Computed values

HSE06 hybrid DFT run on MgAl2SbAsSe4 (P3m1) finished: theoretical direct band gap = 2.00 eV, theoretical band-gap energy (incl. SOC) = 1.84 eV
HSE06 hybrid DFT run on La3SnO6 (R-3) finished: theoretical direct band gap = 3.43 eV, theoretical band-gap energy (incl. SOC) = 3.29 eV
HSE06 hybrid DFT run on NbReO6 (P-42_1m) finished: theoretical direct band gap = 3.40 eV, theoretical band-gap energy (incl. SOC) = 3.35 eV
HSE06 hybrid DFT run on InP2O2N3 (Cm) finished: theoretical direct band gap = 5.10 eV, theoretical band-gap energy (incl. SOC) = 5.10 eV
HSE06 hybrid DFT run on half-Heusler ScPtSb finished: theoretical direct band gap = 1.30 eV, theoretical band-gap energy (incl. SOC) = 0.78 eV
HSE06 hybrid DFT run on KNaBiS2 (Pc) finished: theoretical direct band gap = 2.30 eV
HSE06+D3 run on Cs2Pt (P63/mmc) finished: theoretical direct band gap = 2.31 eV, theoretical band-gap energy (incl. SOC) = 1.60 eV, D_calc = 6.14 g/cm3, energy relative to competing phases = 229 meV per atom
HSE06 hybrid DFT run on BeSiO3 (Ibam) finished: theoretical direct band gap = 7.70 eV, D_calc = 2.66 g/cm3, energy relative to competing phases = 24 meV per atom
HSE06+D3 run on SnCl2 (P-3m1) finished: theoretical direct band gap = 3.37 eV, theoretical band-gap energy (incl. SOC) = 2.71 eV, D_calc = 3.58 g/cm3, energy relative to competing phases = 93 meV per atom; vs observed: SnCl2 (Pnma): band gap = 3.9 eV; SnCl2 (phase not stated): density = 3.95 g/cm³ (orthorhombic)
HSE06 hybrid DFT run on (COS)3(CO2)14 (P1) finished: theoretical direct band gap = 6.15 eV
HSE06 hybrid DFT run on Ca10As2S7 (Cmc2_1) finished: theoretical direct band gap = 1.41 eV, theoretical band-gap energy (incl. SOC) = 1.41 eV
HSE06 hybrid DFT run on CsNa2As (Pmmn) finished: theoretical direct band gap = 0.84 eV, theoretical band-gap energy (incl. SOC) = 0.75 eV